Simulation summary

crystal & case & functional & remark & result \\
\hline
Σ83 (735)[11-2] symmetric tilt grain boundary in rock-salt HfN & - & DFT-r2SCAN & not checked against measurements & W$_{sep}$ referenced to bulk-cut surfaces after relaxation 2.97 J/m²; perfect-crystal cleavage energy for the planes of the boundary 4.96 J/m² \\
reaction MoCp(CO)2(NO)* + O* → MoCp(CO)(NO)* + CO2* on Mo(110) & - & RPBE//rev-vdW-DF2 & only an estimate, as no saddle converged & E$_{a}$ relative to separately adsorbed reactants 2.47 eV \\
bond scission of adsorbed Ta(C$_{2}$H$_{4}$)Br$_{4}$ that gives TaBr$_{4}$* and C$_{2}$H$_{4}$* on the Al-terminated (110) surface of Al$_{3}$Ta & - & r²SCAN+rVV10//rev-vdW-DF2 & this method puts whole depositions too far uphill & reaction energy for separately adsorbed reactants and products -0.40 eV \\
gas-phase dissociative ionization e⁻ + ZrCpF → ZrCp⁺ + F + 2 e⁻ & - & PBE0-D3(BJ)//ωB97X-D3(BJ) & not checked against measurements & E$_{th}$ (thermochemical, 0 K) 12.18 eV \\
AlCl3 adsorbed on bare C54-TiSi2(001) & coverage 0.64 per nm², intact & r²SCAN+rVV10 & not checked against measurements; the thin slab distorts; the surface is metastable, as it has a lower form; at best metastable, as a reacted form is lower in r2SCAN+rVV10; a bond of the surface opens & adsorption energy with respect to 1/2 Al$_{2}$Cl$_{6}$(g) -2.30 eV \\
gas-phase reaction Pd(dmp)2 → Pd(dmp) + dmp & dmp: 3-dimethylaminopropyl & CCSD(T)//PBE0-D3(BJ) & not checked against measurements & BDE at 298 K 365.9 kJ mol⁻¹ \\
HfF$_{4}$(100) & reaction Hf* + 4 F* + SiCl4(g) → Hf vacancy + HfF3Cl(g) + SiFCl3(g) at a top Hf atom (originally bonded to 6 F), cell area 1.52 nm² & rev-vdW-DF2//r²SCAN+rVV10 & r2SCAN+rVV10 missed its lab check on which materials etch & overall ΔE per removed atom 2.42 eV \\
a-In–Ga–Zn–O with cation ratio In:Ga:Zn = 3:1:1 & In atom (bonded to 6 O at 2.05 to 2.47 Å), melt-quench model no. 4, without defects & LAK on r²SCAN geometries & such values missed their lab check, which had only other elements; a learned potential made the glass & QCC C_Q for In-115 201 MHz \\
the gas-phase dissociative ionization e⁻ + TaHCl → TaCl + H⁺ + 2 e⁻ & - & PBE0-D3(BJ)//ωB97X-D3(BJ) & not checked against measurements; includes a large, rough spin-orbit shift; a ground state's spin is unsure & E$_{th}$ (thermochemical, 0 K) 16.65 eV \\
β-Si3N4(0001) with 6.0 OH and 6.0 NH per nm², carrying the product of O-H* + MoO2Br2 → O-MoO2Br* + HBr & reaction MoO2Br* + H2 → MoHOBr(OH)*, supercell area of 1.50 nm² & rev-vdW-DF2//r²SCAN+rVV10 & not checked against measurements; the reference surface relaxed to a lower form; the slab has a lower form & apparent barrier (transition state vs. separated reactants) 1.54 eV; energy change of reaction from isolated reactants to adsorbed products 0.38 eV \\
SiHI(ads) → SiH(ads) + I(ads) on Si-terminated Mo$_{3}$Si(110) & - & harmonic transition-state theory on optB88-vdW//rev-vdW-DF2 & the same calculation in rev-vdW-DF2 missed its lab check on barriers & log10(k$_{f}$/s⁻¹) at 200 °C 12.0; log10(k$_{f}$/s⁻¹) at 300 °C 12.1; log10(k$_{f}$/s⁻¹) at 400 °C 12.2; common logarithm of the rate constant of the back reaction in s⁻¹ per site, at 300 °C and unit coverages 10.7 \\
α-Al$_{2}$O$_{3}$ & interstitial Ru, total magnetic moment 1 μB for q = +3 and 0 μB for q = +2, metastable configuration at q = +2 & HISS & such values missed their lab check & E$_{em}$ for electron capture at q = +3 (vertical, if radiative) 5.37 eV; vertical excitation energy from the defect level to the CBM, initial charge state +2 7.67 eV; vertical emission energy for radiative capture of a hole by the defect in charge state +2 1.78 eV; E$_{abs}$ for hole photoemission to the valence band from q = +3 (vertical) 4.08 eV \\
Te-substituted Hf$_{0.5}$Zr$_{0.5}$O$_{2}$ with the tetragonal P42/nmc structure and an Te cation fraction of 3.12% & cell and ions relaxed to zero stress, single Zr$_{16}$Hf$_{15}$TeO$_{64}$ SQS cell & r²SCAN+rVV10 & this method missed its lab check & relative energy with respect to the ferroelectric Pca2_1 phase 61.6 meV per formula unit \\
a-In–Ga–Zn–O with cation ratio In:Ga:Zn = 2:1:1 & O atom (bonded to 4 In; 3.69 Å from the defect) at an O vacancy (charge 0; the missing O was bonded to 4 In; nearest metals In at 1.9 Å, In at 2.2 Å, In at 2.6 Å, In at 2.7 Å and Zn at 3.2 Å) & DFT-r2SCAN & not checked against measurements; a learned potential made the glass; with the core hole its sign may differ & initial-state O 1s core-level binding energy shift relative to the O average in the defect-free film -0.01 eV; O 1s binding energy shift in the initial-state approximation, relative to the same atom without the defect -0.15 eV \\
Ir(C2H4)2Cp/H$_{2}$ thermal ALD process for Ir on Ir(211) & doses: 10 Pa for 2 s then 100 Pa for 10 s, with 5 s purges & a mean-field microkinetic model on rev-vdW-DF2 (worse than guessing on published processes) & this model missed its lab check; every site acts as a step edge in the model; the precursor already loosens a ligand as it lands; the model has no sink for the precursor's carbon, so any that stays limits growth; no growth of Ir, with solid C favoured; that may be false, as this functional puts deposition too far uphill; not yet steady & net Ir GPC at 100 °C 0.030 atoms/nm² \\
the reaction Ru(dmbd)(CO)3(g) + 3 [AlH(CH3)2]2(g) → RuAl6(s) + dmbd(g) + 3 CO(g) + 6 CH3(g) + 6 CH4(g) & dmbd: 2,3-dimethylbutadiene & optB88-vdW//rev-vdW-DF2 & this method missed its lab check, putting depositions too far uphill & reaction energy (electronic) 9.95 eV; reaction free energy ΔG(T = 200 °C, p$_{i}$ = 1 bar for each gas) 2.27 eV; reaction free energy ΔG(T = 300 °C, p$_{i}$ = 1 bar for each gas) 0.76 eV; reaction free energy ΔG(T = 400 °C, p$_{i}$ = 1 bar for each gas) -0.72 eV \\